DFT results

RhYB$_{4}$ (space group Pbam) (r2SCAN structure, axes c < a < b) was studied in r2SCAN + Boltzmann transport with a constant mean free path (remark: this method missed its lab check; the mean Hall coefficient's sign depends on the scattering that is assumed; the bands' parts of the mean Hall coefficient nearly cancel, so unequal scattering could change even its sign), where its 295 K ordinary Hall coeff. (low field, B along a, − for electrons, + for holes) equals -2.61 ×10⁻¹⁰ m³/C, its ordinary low-field Hall coefficient R$_{H}$ for B ∥ b at 295 K (negative for electrons) equals 3.47 ×10⁻¹⁰ m³/C, its R$_{H}$ (ordinary, B → 0, B ∥ c, T = 295 K, negative if electron-like) equals -5.06 ×10⁻¹⁰ m³/C and its directionally averaged low-field Hall coefficient R$_{0}$ at T = 295 K equals -1.40 ×10⁻¹⁰ m³/C.
Within PBEsol + Boltzmann transport with a constant relaxation time, PdSr$_{2}$ (space group Pnma) (r2SCAN structure, axes b < a < c) (remark: the same calculation in r2SCAN missed its lab check on Hall coefficients for a constant mean free path) is found to have a 295 K ordinary Hall coeff. (low field, B along a, − for electrons, + for holes) of -8.68 ×10⁻¹⁰ m³/C, an ordinary low-field Hall coefficient R$_{H}$ for B ∥ b at 295 K (negative for electrons) of -7.83 ×10⁻¹⁰ m³/C, a R$_{H}$ (ordinary, B → 0, B ∥ c, T = 295 K, negative if electron-like) of -18.2 ×10⁻¹⁰ m³/C and a directionally averaged low-field Hall coefficient R$_{0}$ at T = 295 K of -11.6 ×10⁻¹⁰ m³/C.
post-perovskite IrNaO$_{3}$ (r2SCAN structure, axes a < c < b) was studied in LAK + Boltzmann transport with a constant mean free path (remark: the same calculation in r2SCAN missed its lab check; so anisotropic that a polycrystal's value can lie far from the mean; numerically unsure, as it hardly conducts in one direction), where its 295 K ordinary Hall coeff. (low field, B along a, − for electrons, + for holes) equals -6.55 ×10⁻¹⁰ m³/C, its ordinary low-field Hall coefficient R$_{H}$ for B ∥ b at 295 K (negative for electrons) equals -1.69 ×10⁻¹⁰ m³/C, its R$_{H}$ (ordinary, B → 0, B ∥ c, T = 295 K, negative if electron-like) equals 0.547 ×10⁻¹⁰ m³/C and its directionally averaged low-field Hall coefficient R$_{0}$ at T = 295 K equals -2.56 ×10⁻¹⁰ m³/C.
Sn$_{2}$Cu$_{2}$Sr (space group C2/m) (r2SCAN structure, axes b < c < a) was studied in LAK + Boltzmann transport with a constant mean free path (remark: the same calculation in r2SCAN missed its lab check), where its directionally averaged low-field Hall coefficient R$_{0}$ at T = 295 K equals 2.26 ×10⁻¹⁰ m³/C.
SnP (space group I4mm) was studied in PBEsol + Boltzmann transport with electron-phonon scattering (remark: the same calculation in r2SCAN missed its lab check on Hall coefficients for a constant mean free path; so anisotropic that a polycrystal's value can lie far from the mean), where its 295 K ordinary Hall coeff. (low field, B along a, − for electrons, + for holes) equals -3.18 ×10⁻¹⁰ m³/C, its R$_{H}$ (ordinary, B → 0, B ∥ c, T = 295 K, negative if electron-like) equals -2.13 ×10⁻¹⁰ m³/C, its directionally averaged low-field Hall coefficient R$_{0}$ at T = 295 K equals -2.83 ×10⁻¹⁰ m³/C and its lattice-scattering-limited Hall mobility at 295 K based on averages over directions equals 38 cm² V⁻¹ s⁻¹.
L21 Zn$_{2}$AuCu (r2SCAN structure) was studied in LAK + Boltzmann transport with a constant mean free path (remark: the same calculation in r2SCAN missed its lab check; the lattice has imaginary phonons at 295 K in one or more functionals), where its weak-field ordinary Hall coefficient at 295 K equals 0.512 ×10⁻¹⁰ m³/C.
NbO (space group Pm$\bar{3}$m) (r2SCAN structure) was studied in PBEsol + Boltzmann transport with a constant mean free path (remark: the same calculation in r2SCAN missed its lab check; the mean Hall coefficient's sign depends on the scattering that is assumed), where its weak-field ordinary Hall coefficient at 295 K equals -1.16 ×10⁻¹⁰ m³/C.
Ba2N (space group R-3m) (r2SCAN structure) was studied in LAK + Boltzmann transport with a constant relaxation time (remark: the same calculation in r2SCAN missed its lab check on Hall coefficients for a constant mean free path; without dispersion, so weakly bound layers or chains may lie too far apart; so anisotropic that a polycrystal's value can lie far from the mean), where its 295 K ordinary Hall coeff. (low field, B along a, − for electrons, + for holes) equals -14.9 ×10⁻¹⁰ m³/C, its R$_{H}$ (ordinary, B → 0, B ∥ c, T = 295 K, negative if electron-like) equals -6.83 ×10⁻¹⁰ m³/C and its directionally averaged low-field Hall coefficient R$_{0}$ at T = 295 K equals -12.2 ×10⁻¹⁰ m³/C.